First-principles data

With HISS, we obtain for the (110) surface of Li8Pb3 (C2/m) (12.1 Å film) a WF of 3.4 eV. With HSE06, we obtain for orthorhombic NiHf2C (0 0 1) (Cmcm, orthorhombic) (film 10.1 angstroms in thickness) a WF of 3.7 eV. Calculations on orthorhombic In2CuLa (1 0 0) (Cmcm, orthorhombic) (film 9.0 angstroms in thickness) with r2SCAN+SOC yield a WF of 3.5 eV. With vdW-DF-C09, we obtain for orthorhombic Sn2Au2CuAg (1 1 0) (Cmme, orthorhombic) (film 10.6 angstroms in thickness) a WF of 4.5 eV. With optPBE-vdW, we obtain for a (001) thin film of PtCo (≈7-Å-thick layer) a WF of 5.7 eV. With HSE06, we obtain for orthorhombic W6NbTa (0 1 0) (Imm2, orthorhombic) (film 9.0 angstroms in thickness) (remark: doubtful) a WF of 4.8 eV. Calculations on orthorhombic Co3Si (0 1 0) (Cmcm, orthorhombic) (film 11.0 angstroms in thickness) with HSE06 (remark: doubtful: the cells may be in different spin or electronic states, so their differences needn't come from the stated change) yield a WF of 4.4 eV. With PBEsol, we obtain for a (100) thin film of AuGeTe4 (roughly 10 angstroms thick, using the ordered phase's crystallographic axes, outermost tellurium atoms replaced by selenium) a WF of 5.4 eV. Calculations on monoclinic TiZrC (0 0 1) (C2/m, monoclinic) (film 10.8 angstroms in thickness) with PBEsol yield a WF of 3.3 eV. With r2SCAN+D3(BJ), we obtain for the (0001) surface of hcp Ba (P63/mmc) (14.2 Å film) a WF of 2.3 eV. Measurements on Ba (Im-3m) find a work function of 2.5 eV (approximate value, photoelectric). With HSE06, we obtain for the (110) surface of SrCa3Zn2 (P4mm) (5.3 Å film) a WF of 2.7 eV. Calculations on cubic MnWTa2 (1 1 0) (Fm-3m, cubic) (film 11.1 angstroms in thickness) with LDA yield a WF of 4.5 eV.